Calculated properties

According to RPBE, Zr2RuC [P63/mmc] has a calculated electronic band gap of 0.0 eV.
At the DFT (r2SCAN) level, Ga3Ta [I4/mmm, no. 139] (lattice fixed to that of TaAl3) shows an elastic constant C33 of 283.0 GPa, an elastic constant C44 of 82.08 GPa, a ħω_p,c of 2.232 eV, a directionally averaged resistivity–mean free path product of 47.92 10⁻¹⁶ Ω m², a ρλ along the c-axis of 41.09 10⁻¹⁶ Ω m² and a Hill-averaged Poisson ratio of 0.235.